DFT results

## S2 Se3 Te1 Zr3 [Cm], two-dimensional crystal, 1-layer
r2SCAN results
ionization energy: 5.42 eV

## Br2 Cl1 Zr1 [Cmcm]
LDA results
remark: doubtful: it includes the strain energy of another functional's geometry
formation energy: -1.82 eV/atom

## Hf2W2C3 [P-1]
PBEsol results
calculated band gap E$_{g}$: 0.00 eV

## ordered Cd$_{0.5}$Zn$_{0.5}$O [Cm], neutral V$_{Zn}$ (site 3 of 4), 32-atom supercell
r2SCAN results
remark: doubtful: the moment doesn't fit the electron count, so bands are partly filled on this k-mesh
calculated widest gap in the density of states around E$_{F}$: 0.512 eV
calculated energy gap between occupied and unoccupied states: 0.000 eV

## Mn1 Pt6 Ti5 [Immm]
PBEsol results
remark: without LO-TO splitting
ω$_{max}$(Γ): 296 cm⁻¹

## S2 Sc5 [C2/c], (001)-oriented surface, 9.3 Å thick
PBEsol results
calculated band gap E$_{g}$: 0.00 eV

## Ca1 Mn1 Ru1 Si2 [I$\bar{4}$m2], (100)-oriented surface, 6.0 Å thick
r2SCAN results
electron work function: 3.98 eV

## BaCrO4 [Pnma], (100) surface, 9.0 Å film
HSE06 results
calculated band gap E$_{g}$: 4.10 eV
expt.: bulk BaCrO4 (Pnma): band gap = 2.63 eV

## Co5 Ir1 Sc6 [Cmmm]
vdW-DF-cx results
remark: doubtful: it includes the strain energy of another functional's geometry
formation energy: -0.51 eV/atom

## Sc4Au3In [R-3m]
PBEsol results
second-order elastic constant C$_{33}$: 174.7 GPa
second-order elastic constant C$_{44}$: 28.52 GPa
Hill-averaged Poisson ratio: 0.352
longitudinal wave speed c$_{L}$ in a polycrystal: 4.000 km/s
transverse elastic wave velocity in the polycrystal: 1.913 km/s
Debye characteristic temperature from elastic data: 237.8 K

## Ga1 La3 O1 [P4/mmm], (110)-oriented surface, 10.7 Å thick
r2SCAN results
electron work function: 2.75 eV

## nickel(II) metavanadate (NiV$_{2}$O$_{6}$) [C2/c]
PBEsol+DMFT results
highest long-lived on-site d-electron moment in the paramagnetic (PM) phase: 1.844 μB
maximum short-time (τ = 0) d-shell moment: 1.893 μB